Computed values

crystal  symmetry  theory  volume per atom [Å³/atom]
Sb3AsTe6  R3m  r²SCAN  32.9
SrPtGa  P213  r²SCAN  25.1